Computed values

With GGA-PBEsol, we obtain for diffusion of the Cu_Co-Va_Co complex in hcp Co (path: the lowest for long-range travel) an E_m of 1.02 eV.
With LAK + defect scattering theory, we obtain for Y on Nb's site in Nb [Im-3m] a Δρ_0/c in the dilute limit of 4.32 μΩ cm per at.%.
With r2SCAN on HSE06 geometries, we obtain for a native silicon interstitial (Siᵢ) in zinc-blende SiGe (an ordered alloy, charge -1, spin 1/2, about C1 symmetry, nucleus: Ge with 2 Ge at 2.39 to 2.59 Å and 2 Si at 2.53 to 2.55 Å, part of the defect and with the most spin) (remark: the state is in doubt; probably depends on the cell's size; the isotropic part lacks core polarization) an a_iso(⁷³Ge) of 0.45 MHz and an anisotropic ⁷³Ge hyperfine coupling constant b (A∥ = a + 2b) of -8.40 MHz.
With r²SCAN, we obtain for silicon incorporated on the germanium sublattice (Si_Ge) in rutile GeO₂ [P4₂/mnm, tetragonal] (charge 0, atom: Ge with 6 O at 1.89 to 1.90 Å, 2.8 Å from the defect) a ground-state Bader charge of Ge of 2.58 e and a change in Ge Bader charge relative to the perfect crystal of 0.00 e.
Calculations on the gas-phase reaction MoOF4 + Si(OCH3)(OSiH3)3 → MoO(CH3O)F3 + SiF(OSiH3)3 (second reactant: a molecular model of a methoxy group; surface modeled: silica) with ωB97X-D3(BJ) yield a ΔS of reaction at 1 bar and 298 K of 5.8 J/(mol K) and a ΣZPE(products) − ΣZPE(reactants) of 0.2 kJ/mol.
Calculations on the gas-phase dissociative ionization e⁻ + InBr3(PMe3) → InBr3 + PMe3⁺ + 2 e⁻ with ωB97M-V//ωB97X-D3(BJ) (remark: not checked against measurements) yield a 0 K thermochemical limit for the reaction of 9.22 eV.
Calculations on an H atom (of a hydroxyl; nearest O at 0.978 and 1.88 Å; its O has Ga at 1.91 Å (which has 5 O), Ga at 1.95 Å (5 O)) at interstitial H (charge +1; as a hydroxyl; nearest metals Ga at 2.4 Å, In at 2.5 Å, Ga at 2.5 Å, In at 2.6 Å and In at 3.3 Å) in amorphous In-Ga-O with In:Ga = 3:1 with r²SCAN (remark: such values missed their lab check, which had only other elements; a learned potential made the glass) yield a ²H quadrupole coupling constant C_Q of 0.244 MHz and an electric field gradient asymmetry parameter of 0.10.
With r2SCAN on r2SCAN+rVV10 geometries, we obtain for a Si atom (in C3H9Si; bonded to 3 C, and to O of the surface) of reacted SiHMe3 (split into C3H9Si (on O) and H (on Ru)) on Ru(0001) surface with a 1/4 ML p(2×2) oxygen adlayer in hcp hollow sites (θ = 0.99 nm⁻²) (remark: other products may be lower) a ground-state Bader charge of Si of 2.88 e, a Bader charge of Si with the core hole (hole charge included) of 2.21 e and a change in adsorbate Bader electron population from the ground state to the core-hole state (overestimates electron transfer) of 0.38.